Formula	Space group	Theory	G$_{Hill}$ [GPa]	VRH-averaged elastic modulus E [GPa]	Maximum phonon frequency at Γ (simulation cell) [cm^-1]	Sc$_5$InN$_6$–Y$_5$InN$_6$ mixing energy (C2/m endmembers as reference) [meV per atom]
Y$_4$ScInN$_6$	Cm, monoclinic	PET-OMAD-S+D3(BJ) (machine-learned potential)	112.9	277.9	619.8	28.09